Q: What does r²SCAN+rVV10 give for trifluoroacetylacetone (enol) adsorbed on hydroxylated monoclinic HfO2(-111), with 2.3 terminal OH and 2.3 bridging OH per nm² (adsorbed as the whole molecule, 0.76 per square nanometre) (remark: at best metastable, as a reacted form is lower in r2SCAN+rVV10)?
A: The d$_{min}$(O_ads-Hf_surf) is 2.14 angstrom, the d$_{min}$(C_ads-O_surf) is 1.50 angstrom, the maximum change in C–C bond length upon adsorption is 0.127 angstrom, the largest C-O bond length change upon adsorption is 0.075 angstrom and the largest O-H bond length change upon adsorption is -0.027 angstrom.

Task: estimate the rev-vdW-DF2 result for OH adsorbed on the Hf/N termination of HfN(100) (remark: the program warned about an electronic state).
Answer: d$_{min}$(O–Hf), adsorbate O to surface Hf 1.98 angstrom and length of the O–H bond in the adsorbed state 0.96 angstrom